First-principles data

crystal  symmetry  case  functional  remark  heat of formation [eV atom⁻¹]  experiment
GaB₂PAs₂  P3m1, No. 156  -  LDA  -  0.0  -
AgAl  R3̄m, No. 166  starting from the CuPt-type structure  r2SCAN  -  0.0  -
Hf₃As₂S₃  P6̄2m, No. 189  -  MACE-MPA-0 (machine-learned potential)  -  -1.1  -
hexagonal CdS  -  -  PBE  -  -0.6  formation enthalpy -34.5 kcal/mol (α, wurtzite, 298 K)
CuSn₃O₄  Pmm2, No. 25  -  PBEsol  doubtful: it includes the strain energy of another functional's geometry  -1.1  -
Hf2CGe  Imm2  -  LDA  doubtful: it includes the strain energy of another functional's geometry  -0.2  -
Bi₈Se₃Te  P3m1, No. 156  -  PBE+D3(BJ)  -  -0.1  -
AlB₄N₅  Cm, No. 8  -  LDA  doubtful: it includes the strain energy of another functional's geometry  -1.3  -
NaCu₄CrF₁₂  Cmmm, No. 65  -  PBE+U  -  -2.2  -
In₄GaAlP₆  Cm, No. 8  -  PET-OMAD-S (machine-learned potential)  -  -0.3  -
GeBiSbSe4  I-4m2  -  r2SCAN  doubtful: it includes the strain energy of another functional's geometry  -0.2  -
ZrRuSi₂  Pmc2₁, No. 26  -  PW91  -  -0.5  -
Sn₃ZnO₄  P4mm, No. 99  -  MACE-MPA-0 (machine-learned potential)  doubtful: it includes the strain energy of another functional's geometry  -1.3  -
Na₂Ca₆BiSbO₁₂  R3̄, No. 148  -  PBE+D3  doubtful: it includes the strain energy of another functional's geometry  -2.5  -
YNiSi₃  Cmmm, No. 65  -  PET-OMat-S (machine-learned potential)  -  -0.7  -
BiNO₄  I4₁/amd, No. 141  -  RPBE  doubtful: it includes the strain energy of another functional's geometry  -0.1  -
Sr₂RuNbO₆  P4/mmm, No. 123  -  MACE-MPA-0 (machine-learned potential)  -  -2.5  -
AgTi₃Se₆  P3̄m1, No. 164  -  vdW-DF-cx  doubtful: it includes the strain energy of another functional's geometry  -1.0  -
SrSc₂HfO₆  R32, No. 155  -  PBEsol  -  -3.3  -
Al2SbCl  P-6m2  -  PBE  doubtful: it includes the strain energy of another functional's geometry  -0.1  -
Ag3In3GaSb  Pm  -  revPBE  doubtful: it includes the strain energy of another functional's geometry  0.1  -
BiIn3PAs3  Amm2  -  SevenNet-l3i5 (machine-learned potential)  -  -0.1  -
GeTaVS₆  -  two-dimensional crystal  r2SCAN  doubtful: it includes the strain energy of another functional's geometry  -0.8  -
MgInNH₂  P6̄m2, No. 187  -  PBE  doubtful: it includes the strain energy of another functional's geometry  0.5  -
HfSnSe₄  -  two-dimensional crystal  PBEsol  doubtful: it includes the strain energy of another functional's geometry  -0.8  -
PbHgSe₂  R3̄m, No. 166  -  PET-MAD-S 1.6 (machine-learned potential)  -  -0.4  -
TaNbSe₈  P422, No. 89  -  PET-OMat-S (machine-learned potential)  -  -0.5  -
LiOsGe₂O₆  Fm3̄m, No. 225  -  PBEsol  -  -1.0  -
K₂ZnO₂  Immm, No. 71  -  PBEsol  -  -1.2  -
cryolite-type Na₃InF₆  -  -  PBE  -  -2.8  -
BaSrHfTiO6  Pmm2  -  vdW-DF2  -  -3.7  -
HfSiC₂  P6₃mc, No. 186  -  PBEsol  doubtful: it includes the strain energy of another functional's geometry  0.0  -